Simulation summary

1. bare θ-TaN(0001), ending in Ta, etch step CHF3(g) → CF (on 3 Ta) + F (on 1 Ta) + F (on 3 Ta) + H (on 1 Ta), where that H hasn't left its own atom, but only leans on the surface (CHF3 breaking its C-F bond), 0.89 nm² cell: r2SCAN+rVV10 (remark: a structure isn't fully relaxed; the surface is metastable, as it has a lower form) F-C distance at the transition state (a bond that the reaction breaks) 1.76 Å, lower bound on the transition state's imaginary frequency 391 cm-1
2. bare bixbyite In2O3(111), etch step CH2F2(g) → CH2F (on 1 O) + F (on 2 In) (CH2F2 breaking its C-F bond), 1.78 nm² cell: r2SCAN+rVV10 F-C distance at the transition state (a bond that the reaction breaks) 2.11 Å, lower bound on the transition state's imaginary frequency 425 cm-1